Computed values

Zr3TiRh4 [P4/mmm] | PET-OMAD-S (machine-learned potential) | V/N: 16.4 Å^3/atom
rhombohedral bismuth selenide [R-3m, rhombohedral], Sc atom occupying a Bi lattice site, 7.14% Sc doping | MGGAC | theoretical max. energy gap near E_F: 1.366 eV | theoretical HOMO-LUMO gap: 1.366 eV; vs experiment: undoped Bi2Se3 (tetradymite type, R-3m): band gap = 0.28 eV
Ag4 Cd1 Ge2 S7 [Cc, monoclinic], Pd atom occupying an Ag lattice site (site 4 of 4), 1-in-8 replacement | r2SCAN+rVV10 (remark: doubtful: it includes the strain energy of another functional's geometry) | substitution energy E_sub: 0.65 eV
CoNi4Cu3 [P3m1], Ag substituting for Cu (next to 3 Co and 9 Cu), 16.7% Ag | AM05 | near-Fermi-level density of states (DOS, window half-width ≈ 0.4 eV): 1.150 states/eV per atom | DOS spin polarization near E_F: -57.52 % | net μ_spin per cell: 7.546 μ_B | largest atomic spin magnetic moment: 1.696 μ_B